schafarzikite-type MnSb2O4, temperature: 600 K | r2SCAN+U | lattice thermal conductivity within one 100 nm grain (a): 1.2 W/(m K) | lattice thermal conductivity within one 100 nm grain (b): 1.2 W/(m K) | lattice thermal conductivity within one 100 nm grain (c): 1.6 W/(m K)
Cs4Ga2Se5 (P-1), at 300 K | r2SCAN+rVV10 | lattice thermal conductivity within one 100 nm grain (a): 0.25 W/(m K) | lattice thermal conductivity within one 100 nm grain (b): 0.40 W/(m K) | lattice thermal conductivity within one 100 nm grain (c): 0.35 W/(m K)
CoMn2TiO6 (R3), temperature: 600 K | r2SCAN+U | lattice thermal conductivity within one 100 nm grain (a): 3.5 W/(m K) | lattice thermal conductivity within one 100 nm grain (b): 3.5 W/(m K) | lattice thermal conductivity within one 100 nm grain (c): 2.6 W/(m K)
FeTeS (Pmn21), temperature: 600 K | r2SCAN meta-GGA | lattice thermal conductivity within one 100 nm grain (a): 6.2 W/(m K) | lattice thermal conductivity within one 100 nm grain (b): 3.9 W/(m K) | lattice thermal conductivity within one 100 nm grain (c): 4.7 W/(m K)